Calculated properties

[ωB97M-V/SMD//B3LYP-D4 with 12 explicit outer waters and a learned potential's vibrations] aqueous conversion of [Pb(NO3)(H2O)4]⁺ (square pyramidal, singlet, ligand bound by 1 O) to [Pb(NO3)(H2O)4]⁺ (octahedral, singlet, ligand bound by 2 O), ligand, in any protonation state: nitrate (remark: not checked against measurements; unsure by about 10 kJ/mol): Gibbs energy change under standard-state conditions at 25 °C = 3.0 kJ mol⁻¹